First-principles data

When SrAuAl2Ge [I4mm] (at 0.5 GPa) is calculated with DFT-LDA, the DOS within ~0.2 eV of E$_{F}$ is 0.257 states/eV per atom. When A15 Nb3Si [Pm-3n] (-1.5% biaxial strain in the (001) plane) is calculated with DFT-LDA, the DOS within ~0.2 eV of E$_{F}$ is 1.204 states/eV per atom. We ran HSE06 hybrid DFT on Pd5InSb [P4/mmm] and found that its DOS within ~0.2 eV of E$_{F}$ is 0.138 states/eV per atom. When the V-Nb-Co compound V$_{3}$NbCo$_{2}$ [P4/mmm] is calculated with LDA+SOC, the DOS within ~0.2 eV of E$_{F}$ is 1.694 states/eV per atom, the largest atomic spin magnetic moment is 0.409 μ_B and the max. abs. orbital moment on a single atom is 0.014 μ_B. When the V-Cu compound VCu$_{3}$ [P6$_{3}$/mmc] is calculated with BLYP+SOC (remark: not the ground state), the DOS within ~0.2 eV of E$_{F}$ is 0.912 states/eV per atom, the largest atomic spin magnetic moment is 1.453 μ_B and the max. abs. orbital moment on a single atom is 0.007 μ_B. We ran GGA-PBEsol on the Ti-Ni-Cu compound TiNiCu$_{2}$ [P2$_{1}$/m] and found that its DOS within ~0.2 eV of E$_{F}$ is 0.682 states/eV per atom. When Ti$_{4}$PbC$_{2}$Se [P-6m2] is calculated with v2-sregTM, the DOS within ~0.2 eV of E$_{F}$ is 0.466 states/eV per atom. We ran HSE06 hybrid DFT on the Ru-Pt-Ni-Al compound Ru$_{3}$Pt$_{2}$NiAl$_{2}$ [P4/mmm] and found that its DOS within ~0.2 eV of E$_{F}$ is 0.632 states/eV per atom. We ran r²SCAN+rVV10 on niobium monoselenide (NbSe) [P6$_{3}$/mmc] and found that its DOS within ~0.2 eV of E$_{F}$ is 0.739 states/eV per atom and its average Fermi velocity is 4.940 10⁵ m/s. We ran r²SCAN-L on Ti$_{2}$MnSe$_{3}$S$_{3}$ [Cm] and found that its DOS within ~0.2 eV of E$_{F}$ is 0.190 states/eV per atom, its spin polarisation near the Fermi level is 8.54 % and its largest atomic spin magnetic moment is 3.020 μ_B. When the Ti-Co-Ni compound TiCo$_{4}$Ni [F-43m] is calculated with mBEEF (remark: doubtful), the DOS within ~0.2 eV of E$_{F}$ is 1.079 states/eV per atom, the spin polarisation near the Fermi level is -69.22 % and the largest atomic spin magnetic moment is 1.678 μ_B. We ran r2SCAN meta-GGA on the Pd-Ag-Sn compound Pd$_{4}$Ag$_{3}$Sn$_{2}$ [C2/m] and found that its DOS within ~0.2 eV of E$_{F}$ is 0.277 states/eV per atom. When MgLa2NiIn [P4/mmm] (+1.5% shear strain between [110] and [001]) is calculated with GGA-PBEsol, the DOS within ~0.2 eV of E$_{F}$ is 0.835 states/eV per atom, the total energy per atom referenced to zero strain is 0.421 meV atom⁻¹ and the shearing stress is 0.332 GPa. When the hafnium zirconium vanadium nitride Hf$_{2}$ZrVN$_{4}$ [Pmmm] is calculated with GGA-PBEsol (remark: doubtful: the run may have ended in a false, metastable or unconverged electronic or spin state), the DOS within ~0.2 eV of E$_{F}$ is 0.490 states/eV per atom, the isotropic shear modulus μ (Hill approximation) is 160.6 GPa, the VRH-averaged elastic modulus E is 404.6 GPa and the largest atomic spin magnetic moment is 0.000 μ_B. When Rb$_{2}$Cd$_{2}$SbBi [P4mm] (on the lattice of Rb2Cd2AsBi) is calculated with GGA-PBEsol, the DOS within ~0.2 eV of E$_{F}$ is 0.080 states/eV per atom, the isotropic shear modulus μ (Hill approximation) is 11.57 GPa, the VRH-averaged elastic modulus E is 30.83 GPa, the stiffness matrix element C11 is 56.43 GPa, the stiffness matrix element C12 is 17.62 GPa and the stiffness matrix element C13 is 20.99 GPa. We ran r²SCAN-L on ordered Ta$_{2}$In$_{0.5}$Ga$_{0.5}$ [C2/m] and found that its DOS within ~0.2 eV of E$_{F}$ is 0.823 states/eV per atom. We ran OFR2 on the Nb-Mo-Cu-Al compound NbMoCu$_{3}$Al$_{3}$ [Pmm2] (+2.4% uniaxial strain along [001], other dimensions held) and found that its DOS within ~0.2 eV of E$_{F}$ is 0.587 states/eV per atom. We ran optB88-vdW on Hf$_{3}$NbCN$_{2}$ [Imm2] (-0.5% uniaxial strain along [001]) and found that its DOS within ~0.2 eV of E$_{F}$ is 0.456 states/eV per atom. When the Nb-Co compound Nb$_{3}$Co [P4/mmm] is calculated with r²SCAN+rVV10, the DOS within ~0.2 eV of E$_{F}$ is 0.707 states/eV per atom, the average Fermi velocity is 4.967 10⁵ m/s, the spin polarisation near the Fermi level is 24.07 % and the largest atomic spin magnetic moment is 1.571 μ_B. We ran AM05 on CoSiPt$_{4}$ [Cmmm] and found that its DOS within ~0.2 eV of E$_{F}$ is 0.784 states/eV per atom, its spin polarisation near the Fermi level is -27.74 % and its largest atomic spin magnetic moment is 1.422 μ_B. When the lead cadmium selenide PbCdSe$_{2}$ [P4/mmm] is calculated with HSE06 hybrid DFT, the DOS within ~0.2 eV of E$_{F}$ is 0.090 states/eV per atom. We ran r²SCAN-L on GeSe2 [R-3m] (on the lattice of HfSe2) and found that its DOS within ~0.2 eV of E$_{F}$ is 0.308 states/eV per atom and its average Fermi velocity is 2.259 10⁵ m/s. When the tungsten titanium silicide WTiSi$_{2}$ [Pmn2$_{1}$] (-3.6% biaxial strain in the (010) plane) is calculated with TPSS, the DOS within ~0.2 eV of E$_{F}$ is 0.649 states/eV per atom. When the Al-Mo-Rh compound Al$_{5}$MoRh$_{4}$ [P4/mmm] (on the lattice of Ti5MoRh4) is calculated with DFT-LDA, the DOS within ~0.2 eV of E$_{F}$ is 0.675 states/eV per atom, the largest atomic spin magnetic moment is 0.000 μ_B and the spin polarisation near the Fermi level is 0.64 %.